* Fm-3m DyH2(110) on a Fm-3m ScB12(110) substrate: r2SCAN+rVV10 work of separation 3.39 J/m², shortest distance across 1.28 Å, contact potential -2.08 eV
* Fm-3m Ir(111) on a P-3m1 La2O3(0001) substrate, lattice match 2: r2SCAN+rVV10 (remark: this method failed a lab check: work of separation) work of separation 1.33 J/m²
* F-43m ZnTe(110) on P63mc BeO(11-20): r2SCAN+rVV10 work of separation 0.191 J/m², shortest distance across 3.16 Å, interface dipole 0.0666 eV
* Fm-3m LaSe(100) on a Cmce LaOS(201) substrate, lattice match 3: r2SCAN+rVV10 shortest distance across 2.19 Å, interface dipole -0.345 eV
* R-3m PtCoO2(11-20) on a C2/c LuNbO4(110) substrate: r2SCAN+rVV10 (remark: this method failed a lab check: work of separation) work of separation 1.73 J/m²
* Fm-3m HfO2(110) on a Fm-3m PbSe(110) substrate, lattice match 2: r2SCAN+rVV10 work of separation 0.841 J/m², shortest distance across 2.25 Å, interface dipole -0.942 eV
* Nb3Si/amorphous HfO2 gate stack: DFT (r2SCAN) (remark: a learned potential made the glass) work function of the parted electrode 3.76 eV, unrelaxed work of separation 2.67 J/m²
* P2/c ZnWO4(010) on a Cmc21 Si2N2O(010) substrate: r2SCAN+rVV10 work of separation 2.09 J/m², shortest distance across 1.75 Å, interface dipole -1.88 eV
* amorphous SiO2/HfO2 interface modified by an oxide layer of 75 at.% Ho and 25 at.% Ti on a cation basis: DFT (r2SCAN) (remark: a learned potential made the glass) threshold shift -0.199 V, added thickness 2.44 Å, energy per cation from its crystalline oxide -0.043 eV
* P4/nmm CaHCl(001) on a R-3m Bi2Te2Se(0001) substrate: r2SCAN+rVV10 work of separation 0.219 J/m², shortest distance across 3.68 Å, interface dipole 0.135 eV
* F-43m GaAs(110) on an I41/a BaMoO4(001) substrate, lattice match 2: r2SCAN+rVV10 work of separation 0.443 J/m², shortest distance across 2.11 Å, interface dipole 1.21 eV
* Fe3Ni12Zn (P4/mmm): DFT (r2SCAN) largest atomic moment 3.17 μB, magnetisation 1.144 T, size of the spin polarisation at Fermi level 40 %, lead of parallel spins over the best other order 11 meV per magnetic atom
* Zn0.5Cd0.5Se/CdS on Zn0.75Cd0.25Se(001): HSE06 + SOC electron barrier from the first layer into the second -0.261 eV, hole barrier from the first layer into the second 0.613 eV, computed first layer's gap 1.73 eV, computed second layer's gap 2.08 eV
* CaAuIn (Pnma), (112) surface: DFT (r2SCAN) work function 3.64 eV
* Pbca HfO2(010) on an I41/amd SrCu2O2(100) substrate: r2SCAN+rVV10 work of separation 1.79 J/m², shortest distance across 1.84 Å, interface dipole 2.12 eV
* Pnnm FeAs2(001) on a P63/mmc MoTe2(0001) substrate: r2SCAN+rVV10 work of separation 0.806 J/m², shortest distance across 2.54 Å, interface dipole 0.337 eV